Q: What does r2SCAN+rVV10 give for Sn2InTlCl8 [P-1, #2]?
A: The average partial charge on thallium by Bader partitioning is 0.78 e, the average partial charge on indium by Bader partitioning is 1.73 e, the average partial charge on tin by Bader partitioning is 1.35 e and the average partial charge on chlorine by Bader partitioning is -0.65 e.

Q: What does DFT (r2SCAN) give for Mg17Sr2 [R-3m, #166]?
A: The average partial charge on strontium by Bader partitioning is 1.28 e.

Task: estimate the DFT (r2SCAN) result for Au2PtPdBa6 [R3, #146].
Answer: average partial charge on barium by Bader partitioning 1.06 e, average partial charge on palladium by Bader partitioning -1.61 e, average partial charge on platinum by Bader partitioning -1.80 e and average partial charge on gold by Bader partitioning -1.49 e

Task: estimate the DFT (r2SCAN) result for In2PtZr [Cmcm, #63].
Answer: average partial charge on zirconium by Bader partitioning 1.50 e, average partial charge on platinum by Bader partitioning -1.69 e and average partial charge on indium by Bader partitioning 0.09 e